DFT results

Formula & Symmetry & Theory & Result \\
\hline
intermetallic ZrSc₂Ti₃Sn₃ & Amm2 & DFT-PBEsol & elastic Debye temperature 331.6 K \\
CaLu3Se4 & Cmmm & DFT (r2SCAN) & elastic Debye temperature 271.7 K \\
ordered Hf₀.₅Ti₀.₅S₂ & I4̄ & DFT-PBEsol & elastic Debye temperature 158.4 K \\
Cu₂CaSiSSe₃ & Cm & DFT-PBEsol & elastic Debye temperature 217.2 K; hole mass (harmonic mean over directions) 0.649 m_e \\